## zb-GaN:Lu with Lu on 16.7% of cation sites, stress-free, one quasi-random Ga40Lu8N48 cell
DFT-LDA results
remark: not checked against measurements
lattice constant a: 4.552 Å

## monoclinic (P21/c) Hf0.75Zr0.25O2 with Sc on 6.25% of the cation sites and compensating vacancies on 1.56% of the O sites, stress-free, one quasi-random Hf23Zr7Sc2O63 cell
HSE06 hybrid DFT results
mean static permittivity (at fixed strain): 17.3
lowest principal static permittivity (at fixed strain): 14.8
middle principal static permittivity (at fixed strain): 17.8
highest principal static permittivity (at fixed strain): 19.2

## amorphous SiO2 surface with an OH density of 4.1 nm⁻², reaction O-H* + Zr(NMe2)4 → O-Zr(NMe2)3* + HNMe2 (Zr(NMe2)4 = tetrakis(dimethylamido)zirconium) at a full inhibitor layer of (dimethylamino)trimethylsilane (bound by SiMe3(NMe2) + H* → SiC3H9* + C2H7N; 2.8 per nm²), 1.45 nm² cell, gas at 10 Pa
transition-state theory on rev-vdW-DF2//r²SCAN+rVV10 results
remark: not checked against measurements; one patch of a glass that a learned potential made; the slab has a lower form; with estimated vibrations
Arrhenius activation energy of the reaction from the adsorbed state (250 °C): 1.56 eV
log10 of the rate constant of the reaction from the adsorbed state in s⁻¹ (250 °C): -6.3
log10 of the reverse rate constant in s⁻¹ (250 °C): 7.0
log10 of the reaction probability per collision (250 °C): -20.5

## one C atom filling a single Co vacancy 3.8 Å beneath the Co/Si-terminated (110) facet of CoSi2
r²SCAN+rVV10 on rescaled rev-vdW-DF2 geometries results
remark: the same calculation in rev-vdW-DF2 missed its lab check on pure metals
substitution energy (C taken from gaseous CH4 minus 2 H2, Co returned to ferromagnetic solid Co): 4.27 eV

## reaction Ti(N(CH3)2)* → Ti(CH3NCH2)* + H* on Si-terminated TiSi(210) (axes b < c < a)
r²SCAN+rVV10//rev-vdW-DF2 results
remark: the same calculation in rev-vdW-DF2 missed its lab check; the barrier may be too low, as DFT didn't follow the whole path
activation barrier from the adsorbed reactant: 0.87 eV

## gaseous Ni(PF3)4⁺, doublet, cation of: tetrakis(trifluorophosphine)nickel
ωB97X-D3(BJ) results
shortest Ni-P distance (center to ligand): 2.236 Å
longest Ni-P distance (center to ligand): 2.246 Å
smallest P-Ni-P angle: 98 degrees
largest P-Ni-P angle: 119 degrees

## Ag(N2)⁻ + Cl dissociation channel of gas-phase AgCl(N2)⁻ (a loose complex of fragments)
ωB97M-V//ωB97X-D3(BJ) results
remark: not checked against measurements
dissociation energy at 0 K: 3.68 eV

## step in which adsorbed RuF5 and adsorbed AlH3 react to give adsorbed AlH3F and adsorbed RuF4 on Al-terminated RuAl(100)
optB88-vdW//rev-vdW-DF2 results
remark: this method puts whole depositions too far uphill
reaction energy (each species adsorbed separately): -2.39 eV